Calculated properties

Zn₅MgO₆ (Cm), +0.8% biaxial strain in the (001) plane; LDA; cell volume per atom 11.6 Å³ per atom
γ-titanium monoaluminide, at 3 GPa; PBEsol; average DOS within approximately ±0.2 eV of the Fermi level 0.893 states/eV per atom; Fermi-surface average of vF 3.725 10⁵ m/s
tin(II) oxide, 2D sheet; PBEsol; electron affinity χ 2.52 eV
MoCoAl10 (R-3), -1.5% uniaxial strain along [1-100]; LDA; average DOS within approximately ±0.4 eV of the Fermi level 0.455 states/eV per atom; strain energy 1.037 meV per atom; uniaxial stress (tension positive) -1.692 GPa
AlY₂Sc₂N₅ (R3m); PET-OMAD-S+D3(BJ) (machine-learned potential); isotropic shear modulus μ (Hill approximation) 135.9 GPa; VRH Young's modulus 331.1 GPa; C11 372.8 GPa; C12 117.4 GPa; C13 94.16 GPa; C33 408.3 GPa
Al₂RuCo (P4/mmm); PET-OMat-S (machine-learned potential) (remark: without LO-TO splitting); ω_max(Γ) 365 cm⁻¹
Ti₈CN₃ (C222), +3.6% biaxial strain in the (001) plane; LDA; cell volume per atom 12.8 Å³ per atom
HfSnPb₂O₆ (R3m); r²SCAN (remark: doubtful: it includes the strain energy of another functional's geometry); formation energy per atom -2.28 eV/atom
cubic CsHgCl3 (Pm-3m), +1.5% uniaxial strain along [110], other dimensions held; PBE (remark: without LO-TO splitting); ω_max(Γ) 187 cm⁻¹
MoNbN₂ (Imm2), +3% biaxial strain in the (001) plane; r²SCAN+rVV10; average DOS within approximately ±0.2 eV of the Fermi level 0.368 states/eV per atom
CuBiTeCl2 (Cmcm); vdW-DF-cx; cell volume per atom 24.6 Å³ per atom
ordered GaTa₀.₅Nb₀.₅N₂ (P3m1), P3m1 order with 20% unlike pairs; LDA (remark: doubtful: it includes the strain energy of another functional's geometry); configurational energy relative to the ordered P-6m2 structure containing 40% unlike pairs 106.9 meV per atom
NiPt₂IrSi₄ (Pm); r²SCAN; avg. NN distance at the Ir site (10 neighbors) 2.606 Å
hexagonal Ta5Si3 (P63/mcm); PET-MAD-S 1.6 (machine-learned potential); formation energy per atom -0.55 eV/atom; vs lab value: Ta5Si3 (I4/mcm): formation enthalpy -335 kJ/mol, or -0.434 eV/atom (298 K)
ordered MgSn₀.₅Ge₀.₅O₃ (R3); PBEsol; calculated lowest direct band-gap energy E_dir 3.293 eV
ordered Ga₀.₄Al₀.₆P₀.₄As₀.₆ (Cm); PBEsol; directionally averaged hole effective mass (harmonic mean) 0.253 m0